First-principles data

gaseous 2-C4F8, name: (E)-octafluoro-2-butene
functional: r²SCAN-D4//ωB97X-D3(BJ)
adiabatic ionization energy: 10.47 eV

gaseous CF3CHCHCF2
functional: ωB97M-V//ωB97X-D3(BJ)
remark: not checked against measurements
adiabatic ionization energy: 8.21 eV

gaseous BFI2, name: fluorodiiodoborane
functional: PBE0-D3(BJ)//ωB97X-D3(BJ)
remark: not checked against measurements
adiabatic IE with rearrangement upon ionization: 9.41 eV
EA (adiabatic): 0.97 eV
vertical photodetachment energy of the anion: 2.14 eV

gaseous IrFCl2, name: dichlorofluoroiridium
functional: ωB97M-V//ωB97X-D3(BJ)
remark: not checked against measurements; a ground state's spin is unsure
adiabatic ionization energy: 9.94 eV

gaseous Nb(O)H2, name: dihydridooxoniobium
functional: B2GP-PLYP-D3(BJ)//ωB97X-D3(BJ)
remark: not checked against measurements; a ground state's spin is unsure
adiabatic IE with rearrangement upon ionization: 7.81 eV

gaseous Fe(CO)3(NMe3), name: tricarbonyl(trimethylamine)iron
functional: ωB97M-V//ωB97X-D3(BJ)
remark: not checked against measurements; a ground state's spin is unsure
adiabatic ionization energy: 5.93 eV

gaseous THF, name: tetrahydrofuran
functional: r²SCAN-D4//ωB97X-D3(BJ)
adiabatic ionization energy: 8.92 eV

gaseous GeOCl2, name: dichlorooxogermanium
functional: CCSD(T)//ωB97X-D3(BJ)
remark: not checked against measurements
adiabatic ionization energy: 10.53 eV
vertical electron affinity: 0.99 eV
EA (adiabatic): 2.46 eV
vertical photodetachment energy of the anion: 3.59 eV

gaseous CoMe(CO)2, name: dicarbonyl(methyl)cobalt
functional: B2GP-PLYP-D3(BJ)//ωB97X-D3(BJ)
remark: not checked against measurements; a ground state's spin is unsure; spin-contaminated
adiabatic ionization energy: 7.68 eV

gaseous RhF3, name: rhodium trifluoride
functional: r²SCAN-D4//ωB97X-D3(BJ)
remark: not checked against measurements; a ground state's spin is unsure
adiabatic ionization energy: 11.28 eV
EA (adiabatic): 3.14 eV
vertical photodetachment energy of the anion: 3.46 eV

gaseous GeCl2(O2CH), name: dichloro(formato)germanium
functional: ωB97M-V//ωB97X-D3(BJ)
remark: not checked against measurements
adiabatic ionization energy: 7.58 eV

gaseous AlEtCl2, name: dichloro(ethyl)aluminium
functional: r²SCAN-D4//ωB97X-D3(BJ)
adiabatic ionization energy: 9.24 eV

gaseous Ga(tBu)3, name: tris(tert-butyl)gallium
functional: PBE0-D3(BJ)//ωB97X-D3(BJ)
remark: not checked against measurements
adiabatic ionization energy: 7.03 eV
EA (adiabatic): 0.32 eV
vertical photodetachment energy of the anion: 0.94 eV

gaseous PtI2, name: platinum diiodide
functional: CCSD(T)//ωB97X-D3(BJ)
remark: not checked against measurements; the ion may have a lower form
adiabatic ionization energy: 9.20 eV

gaseous BFBr, name: bromofluoroboron
functional: r²SCAN-D4//ωB97X-D3(BJ)
adiabatic ionization energy: 7.85 eV

gaseous SeH(OiPr), name: hydrido(isopropoxo)selenium
functional: B2GP-PLYP-D3(BJ)//ωB97X-D3(BJ)
remark: not checked against measurements; the ion is at best metastable
adiabatic ionization energy: 8.32 eV

gaseous AsEt2, name: diethylarsenic
functional: ωB97M-V//ωB97X-D3(BJ)
adiabatic ionization energy: 7.35 eV

gaseous IrF3, name: iridium trifluoride
functional: ωB97M-V//ωB97X-D3(BJ)
remark: not checked against measurements; a ground state's spin is unsure
adiabatic ionization energy: 10.84 eV
EA (adiabatic): 2.95 eV
vertical photodetachment energy of the anion: 3.42 eV

gaseous SiF3I, name: trifluoroiodosilane
functional: r²SCAN-D4//ωB97X-D3(BJ)
adiabatic ionization energy: 10.29 eV

gaseous GeH3(SiH3), name: (silyl)germane
functional: PBE0-D3(BJ)//ωB97X-D3(BJ)
remark: not checked against measurements
adiabatic ionization energy: 9.33 eV

gaseous SCl2, name: sulfur dichloride
functional: B2GP-PLYP-D3(BJ)//ωB97X-D3(BJ)
adiabatic ionization energy: 9.38 eV
EA (adiabatic): 2.10 eV

gaseous AlCl2(NH2), name: amidodichloroaluminium
functional: PBE0-D3(BJ)//ωB97X-D3(BJ)
remark: not checked against measurements
adiabatic ionization energy: 9.79 eV
EA (adiabatic): 0.71 eV
vertical photodetachment energy of the anion: 2.06 eV

gaseous RhF(OH), name: fluoro(hydroxo)rhodium
functional: B2GP-PLYP-D3(BJ)//ωB97X-D3(BJ)
remark: not checked against measurements
adiabatic ionization energy: 9.87 eV
vertical electron affinity: 2.18 eV
EA (adiabatic): 2.32 eV
vertical photodetachment energy of the anion: 2.53 eV

gaseous SiF2ClI, name: chlorodifluoroiodosilane
functional: r²SCAN-D4//ωB97X-D3(BJ)
adiabatic ionization energy: 10.02 eV

gaseous TiF3(CO), name: carbonyltrifluorotitanium
functional: ωB97M-V//ωB97X-D3(BJ)
remark: not checked against measurements
adiabatic ionization energy: 8.30 eV

gaseous Co(O)H2, name: dihydridooxocobalt
functional: PBE0-D3(BJ)//ωB97X-D3(BJ)
remark: not checked against measurements; the double hybrid and the other functionals disagree; a species has a lower, rearranged form; the neutral has a lower form
adiabatic IE with rearrangement upon ionization: 4.30 eV
vertical electron affinity: 1.67 eV

gaseous Zn(NEtMe), name: (ethylmethylamido)zinc
functional: CCSD(T)//ωB97X-D3(BJ)
remark: not checked against measurements; the ion is at best metastable
adiabatic ionization energy: 7.30 eV

gaseous EtCpH, name: 1-ethylcyclopentadiene
functional: r²SCAN-D4//ωB97X-D3(BJ)
adiabatic ionization energy: 7.59 eV

gaseous Si2H4, name: disilene
functional: r²SCAN-D4//ωB97X-D3(BJ)
adiabatic ionization energy: 7.85 eV

gaseous ZrO, name: zirconium monoxide
functional: r²SCAN-D4//ωB97X-D3(BJ)
remark: a ground state's spin is unsure
adiabatic ionization energy: 6.77 eV

gaseous ZrF, name: zirconium monofluoride
functional: PBE0-D3(BJ)//ωB97X-D3(BJ)
remark: not checked against measurements; a ground state's spin is unsure
adiabatic ionization energy: 6.55 eV
vertical electron affinity: 0.96 eV
EA (adiabatic): 0.99 eV

gaseous CH3OCHF
functional: ωB97M-V//ωB97X-D3(BJ)
remark: not checked against measurements
adiabatic ionization energy: 6.77 eV